DFT results

## tetragonal Ni$_2$AlGa (P4/mmm)
HSE12 results
lowest zone-center optical phonon frequency (negative if imaginary): 115.3 cm⁻¹

## SiGe (Fmmm), at 3 GPa
PET-OMAD-S (machine-learned potential) results
lowest zone-center optical phonon frequency (negative if imaginary): 101.4 cm⁻¹

## orthorhombic Sr$_2$MgAs$_2$ (Cmc2$_1$)
GGA-PBEsol results
lowest zone-center optical phonon frequency (negative if imaginary): 76.00 cm⁻¹
average κ$_L$ at room temperature: 2.451 W/m·K
mean κ$_{lat}$ of the monoisotopic crystal at room temperature: 2.466 W/m·K

## Mo4AlSnC2 (P-6m2)
GGA-PBEsol results
lowest zone-center optical phonon frequency (negative if imaginary): 58.64 cm⁻¹
basal-plane resistivity due to electron-phonon scattering at room temperature: 28.59 micro-ohm cm
300 K lattice-scattering resistivity along c: 120.7 micro-ohm cm
λ$_e$-ph: 0.798
average distance an electron travels between collisions at room temperature: 2.599 nm

## cubic CdZn$_3$O$_4$ (P$\bar{4}$3m)
r²SCAN results
lowest zone-center optical phonon frequency (negative if imaginary): 98.20 cm⁻¹
average κ$_L$ at room temperature: 17.12 W/m·K
mean κ$_{lat}$ of the monoisotopic crystal at room temperature: 18.36 W/m·K

## ScRhPt2 (P4/mmm), +2% uniaxial strain along [100], other dimensions held
GGA-PBEsol results
lowest zone-center optical phonon frequency (negative if imaginary): 117.4 cm⁻¹

## Si4GeSn3 (Cmm2), +1.5% biaxial strain in the (001) plane
PET-MAD-S 1.6 (machine-learned potential) results
lowest zone-center optical phonon frequency (negative if imaginary): 65.92 cm⁻¹

## triclinic HgGaBr$_4$ (P$\bar{1}$), using the HgGaCl$_4$ cell parameters
HSE06+D3(BJ) results
lowest zone-center optical phonon frequency (negative if imaginary): 23.53 cm⁻¹